Computed values

Calculations on Sn5HgSe6 (C2/m, monoclinic) with optB88-vdW yield a density of states N(E) averaged over approximately EF ± 0.4 eV of 0.300 states/eV per atom.